{"formula": "YLuBiO2", "sg": "Cmme", "case": "2 + 2 superlattice", "xc": "r2SCAN meta-GGA", "refractive index at 193 nm": 1.393, "extinction coefficient at 193 nm": 1.522}